Simulation summary

We ran r²SCAN+rVV10 on Cs3Au2Br7 in I4/mmm and found that its states at Fermi level with spin-orbit coupling is 0.13 per eV per atom. When rhombohedral Y4Te3S in R-3m, no. 166 is calculated with r²SCAN+rVV10, the states at Fermi level with spin-orbit coupling is 0.39 per eV per atom. We ran DFT (r2SCAN) on Cu5Sn in Cmmm and found that its states at Fermi level with spin-orbit coupling is 0.27 per eV per atom. We ran DFT (r2SCAN) on MoPd2Pt3 in Cmmm and found that its states at Fermi level with spin-orbit coupling is 0.78 per eV per atom. We ran DFT (r2SCAN) on tetragonal BaPt2Al2 in I4/mmm, no. 139 and found that its states at Fermi level with spin-orbit coupling is 0.41 per eV per atom. We ran DFT (r2SCAN) on rhombohedral Cu6Au8Ga in R-3, no. 148 and found that its states at Fermi level with spin-orbit coupling is 0.29 per eV per atom. We ran DFT (r2SCAN) on tetragonal La2Co2SnSi in P4mm, no. 99 and found that its states at Fermi level with spin-orbit coupling is 0.55 per eV per atom. When hexagonal Ca2Au3Zn6 in P-62m, no. 189 is calculated with DFT (r2SCAN), the states at Fermi level with spin-orbit coupling is 0.37 per eV per atom. We ran DFT (r2SCAN) on orthorhombic BaAu2In2 in Pnma, no. 62 and found that its states at Fermi level with spin-orbit coupling is 0.56 per eV per atom. We ran DFT (r2SCAN) on orthorhombic YRhCuAu in Pmmm, no. 47 and found that its states at Fermi level with spin-orbit coupling is 0.11 per eV per atom. We ran DFT (r2SCAN) on Ag2Au in Immm and found that its states at Fermi level with spin-orbit coupling is 0.24 per eV per atom. We ran DFT (r2SCAN) on AuZnIn in F-43m and found that its states at Fermi level with spin-orbit coupling is 0.34 per eV per atom.